| crystal | system | theory | remark | segregation energy from its most stable form, off the lattice sites beside an empty Co site, in bulk CoSi2 (negative if bound) (most stable site) [eV] |
|---|---|---|---|---|
| substitutional Ta on the Co site at the coincidence-site-lattice interface between Si-terminated CoSi2(111) and bilayer graphene | one solute in every 1.10 nm², 3:7 surface cells coincident, 10.9° twist, graphene lattice strained by 0.1% and 0.1% | r2SCAN+rVV10 | not checked against measurements; an idealized interface, with no sites tried inside the graphene; a lower, rearranged form isn't counted | -0.72 |
| titanium substituting for cobalt at the coincidence interface between Si-terminated CoSi2(111) and Ta-terminated WC-type TaN(0001) | solute coverage 1 atom per 0.86 nm², 7:12 coincidence cell, 10.9° rotation, TaN strained -2.2% and -2.2% | RPBE | not checked against measurements; an idealized interface, with no sites tried inside the TaN | -0.78 |